Computed values

[WC] ordered Ba0.5Sr0.5PbO2 [P4/mmm, no. 123]: hole mass (harmonic mean over directions) = 0.129 m_e
[HSE12s] Cs2RbInF4 [P2/m, no. 10] (remark: doubtful): hole mass (harmonic mean over directions) = 1.750 m_e
[r²SCAN] KMg4P3 [P4/mmm] (remark: doubtful): hole mass (harmonic mean over directions) = 0.781 m_e
[HSE] ordered CdSnP1.5Sb0.5 [C2, no. 5]: hole mass (harmonic mean over directions) = 0.138 m_e
[rev-vdW-DF2] Cu3Sc3SeS5 [P31m, no. 157]: hole mass (harmonic mean over directions) = 0.493 m_e
[r²SCAN] InGaAl3Sb5 [Imm2]: hole mass (harmonic mean over directions) = 0.152 m_e
[TASK] ordered Mg2Ge0.5Si0.5O4 [P3m1, no. 156]: hole mass (harmonic mean over directions) = 4.185 m_e
[GGA-PBEsol] ordered MgS0.5Se0.25Te0.25 [I-42m, no. 121] (remark: doubtful): hole mass (harmonic mean over directions) = 0.846 m_e
[GGA-PBEsol] BaNbSbO6 [Cm] (remark: doubtful): hole mass (harmonic mean over directions) = 3.337 m_e
[WC] YAgSe2 [P-3m1]: hole mass (harmonic mean over directions) = 0.306 m_e
[GGA-PBEsol] Ba2AuN [R3m] (remark: doubtful): hole mass (harmonic mean over directions) = 0.924 m_e
[TASK] In2SbAsS6 [Pmn21, no. 31]: hole mass (harmonic mean over directions) = 1.009 m_e
[r²SCAN] Mg6TeS5 [Cm, no. 8] (remark: doubtful): hole mass (harmonic mean over directions) = 0.991 m_e
[r²SCAN] ordered CdS0.2Te0.4Se0.4 [P1, no. 1]: hole mass (harmonic mean over directions) = 0.261 m_e, highest zone-centre vibration of the computed cell = 256.2 cm⁻¹, energy of mixing from Cd5STe4 and Cd5SSe4 in the I-4 structure = 6.173 meV/atom
[SG4] ordered In0.2Sc0.2Ga0.2Al0.4N [Cm, no. 8] (remark: doubtful): hole mass (harmonic mean over directions) = 0.834 m_e
[GGA-PBEsol] ordered MgSn0.5Si0.5O3 [R3, no. 146]: hole mass (harmonic mean over directions) = 2.077 m_e, shear modulus (Hill average) = 96.81 GPa, Young's modulus (Hill average) = 243.6 GPa, highest zone-centre vibration of the computed cell = 692.2 cm⁻¹, energy of mixing from MgSiO3 and MgSnO3 in the R-3 structure = 32.40 meV/atom, Poisson's ratio (Hill average) = 0.258
[r2SCAN+D3(BJ)-ATM] ZnBi2TiO6 [R3, no. 146]: hole mass (harmonic mean over directions) = 1.534 m_e
[r²SCAN] SnHgS2 [C2, no. 5] (remark: doubtful: it relaxed to a cell whose proportions differ from the given one's by over 8%): hole mass (harmonic mean over directions) = 0.581 m_e
[v2-sregTM] In2SnSe5 [P1, no. 1]: hole mass (harmonic mean over directions) = 0.566 m_e
[r2SCAN+D3(BJ)-ATM] NaAgIn2S2Te2 [C2]: hole mass (harmonic mean over directions) = 0.398 m_e
[r²SCAN] ordered LiSn0.5Ge0.5S2 [I-42m, no. 121]: hole mass (harmonic mean over directions) = 0.747 m_e
[r²SCAN] K4OBrI [I4mm, no. 107] (remark: doubtful): hole mass (harmonic mean over directions) = 1.694 m_e
[LDA] LiCuSc2Te4 [I-42m, no. 121]: hole mass (harmonic mean over directions) = 1.111 m_e, shear modulus (Hill average) = 6.15 GPa, Young's modulus (Hill average) = 17.52 GPa, elastic constant C11 = 44.22 GPa, elastic constant C12 = 36.82 GPa
[r²SCAN] Cu3TaS2Te2 [Cmm2, no. 35]: hole mass (harmonic mean over directions) = 0.471 m_e